Compound & Symmetry & Case & Method & Remark & ρ_ph(300 K) in the ab plane [μΩ cm] & Phonon-limited resistivity along the c axis at 300 K [μΩ cm] & Electron-phonon coupling constant λ & Average distance an electron travels between collisions at 300 K [nm] \\
\hline
Y3Zn2Ga & P-3m1 & - & r2SCAN meta-GGA & - & 43.10 & 47.89 & 0.401 & 4.338 \\
V2WRh & P4/mmm & - & r2SCAN meta-GGA & doubtful & 78.63 & 95.44 & 1.493 & 1.465 \\
SrMgSi4 & P6/mmm & - & r2SCAN meta-GGA & - & 20.66 & 57.34 & 1.010 & 4.490 \\
Ti3W2Ru & P4/mmm & - & r2SCAN meta-GGA & - & 22.35 & 41.50 & 1.030 & 2.953 \\
Mo2W7 & P-3m1 & - & r2SCAN meta-GGA & - & 6.201 & 5.774 & 0.287 & 16.10 \\
TaRu4Al3 & P4/mmm & - & r2SCAN meta-GGA & - & 10.96 & 11.19 & 0.226 & 13.13 \\
CaYSb & P4/nmm & - & GGA-PBEsol & doubtful & 118.5 & 212.2 & 1.026 & 4.794 \\
Mg2Zr2Au2AgZn & P-4m2 & - & r2SCAN meta-GGA & - & 21.07 & 23.85 & 0.261 & 10.33 \\
Ti2WRh & P4/mmm & - & r2SCAN meta-GGA & - & 13.69 & 18.23 & 0.333 & 8.289 \\
Y3NiLi2Al3 & P-62m & on the lattice of Y3NiZn2Al3 & r2SCAN meta-GGA & doubtful: a missing or small moment may come from starting with too little spin, or none & 85.19 & 56.84 & 0.511 & 2.455 \\
NbPt & P4/nmm & on the lattice of WPt & r2SCAN meta-GGA & - & 9.472 & 16.63 & 0.360 & 9.976 \\
Ba2AlAu & P3m1 & on the lattice of Ba2MgAu & GGA-PBEsol & - & 146.3 & 220.6 & 0.929 & 1.973 \\
V2CSn MAX phase & - & - & r2SCAN meta-GGA & - & 20.80 & 44.26 & 0.492 & 4.456 \\
Sr4SnP & P4/mmm & - & r2SCAN meta-GGA & - & 58.85 & 37.21 & 0.191 & 8.467 \\
YZr2Rh & P4mm & - & GGA-PBEsol & doubtful & 92.86 & 140.3 & 1.857 & 1.325 \\
Ti6GaAs2 & P-62m & - & r2SCAN meta-GGA & doubtful & 72.52 & 19.18 & 0.148 & 8.587 \\